SrSnS3 (Pnma) by r2SCAN+rVV10 -> ΔEf -1.34 eV/atom